DFT results

r2SCAN+rVV10 predicts that an antiparallel bilayer of MgBr2 on SnSe2 with its upper layer shifted 5/12 of the cell's long diagonal from AbC CbA stacking (bottom-up stacking notation with anions in capitals, lattice-matched by strain, the AbC AcB registry lies at 1/3) (remark: not checked against measurements) has an energy measured from that of the AbC AcB stacking sequence of 6.95 meV per unit cell, an interlayer spacing d (between the facing atomic planes) of 3.347 Å and a potential step (top vacuum minus bottom vacuum) of 108.3 mV.